DFT results

| crystal | symmetry | theory | remark | enthalpy of mixing ΔH_mix with respect to pure I4/mmm indium and I4/mmm tin [meV atom⁻¹] |
|---|---|---|---|---|
| In₃Sn | I4/mmm | LDA | doubtful: it includes the strain energy of another functional's geometry | 8.166 |